Crystal	Space group	Case	Functional	Remark	Longitudinal speed of sound in a polycrystal [km/s]	Transverse speed of sound in a polycrystal [km/s]	Elastic Debye temperature [K]	experimental value
VFeAu4	Cmmm, No. 65	-	GGA-PBEsol	doubtful	3.745	1.642	221.0	-
ZrIrCuIn	F-43m, No. 216	-	PET-OMat-S (machine-learned potential)	-	4.098	1.632	213.1	-
Au3Ge	Imm2, No. 44	-	GGA-PBEsol	-	2.943	1.035	134.6	-
MnGa2PO8	Cmmm	-	GGA-PBEsol	-	8.263	4.659	738.3	-
Nb2AlMo	Fm-3m, No. 225	-	SevenNet-l3i5 (machine-learned potential)	-	5.207	1.282	170.2	-
RhNi7	Fm-3m	-	LDA	-	6.370	3.386	513.9	-
Pt2NiCo3	C2/m, No. 12	-	GGA-PBEsol	-	5.347	2.883	416.1	-
L12 Pd3Sn	Pm-3m, No. 221	-	PET-OMat-S (machine-learned potential)	-	4.473	2.258	296.2	-
W2CrMn	Fm-3m, No. 225	-	MACE-MPA-0 (machine-learned potential)	-	5.660	2.733	381.7	-
Co2NiRuAl4	Pmm2, No. 25	-	GGA-PBEsol	-	7.209	4.168	603.4	-
MnFe3Co3	Fmm2, No. 42	-	GGA-PBEsol	-	6.242	3.276	492.7	-
K2LiGaF6	Fm-3m	-	PET-MAD-S 1.6 (machine-learned potential)	-	5.173	2.924	417.7	-
WCo7	Fm-3m, No. 225	-	EAM (force field)	-	4.803	2.135	314.5	-
KDyTe2	R-3m, No. 166	-	GGA-PBEsol	-	2.986	1.683	171.3	-
NbMn3Te4	P-43m, No. 215	-	PET-OMat-S (machine-learned potential)	-	2.384	1.024	111.8	-
MgZrPdZn	F-43m, No. 216	-	PET-OMat-S (machine-learned potential)	-	4.817	2.459	315.3	-
LaCu3O4	Pm-3n, No. 223	-	MACE-MPA-0 (machine-learned potential)	-	5.778	2.817	409.0	-
CrNiSn	F-43m, No. 216	-	PET-OMat-S (machine-learned potential)	not the ground state	3.965	2.065	267.7	-
RhCu5	P2/m, No. 10	-	r²SCAN	-	5.138	2.476	362.5	-
Lu6Al2O	Fm-3m, No. 225	-	MACE-MPA-0 (machine-learned potential)	-	3.680	2.066	242.1	-
V2MoFe	Fm-3m	-	MACE-MPA-0 (machine-learned potential)	-	7.027	3.354	474.6	-
TiB12	Fm-3m, No. 225	in the unit cell of HfB12	PET-OMat-S (machine-learned potential)	-	12.33	7.857	1301	-
Cr6GaGe	Pm-3, No. 200	-	MACE-MPA-0 (machine-learned potential)	-	6.980	4.068	585.2	-
rock-salt GaAs	Fm-3m	-	GFN1-xTB (tight binding)	-	3.929	1.806	224.4	GaAs (F-43m): longitudinal speed of sound 5.24 km/s, transverse speed of sound 3.35 km/s (single crystal, 300 K, piezoelectrically active shear mode); GaAs (zincblende, F-43m): Debye temperature 346 K (from elastic constants)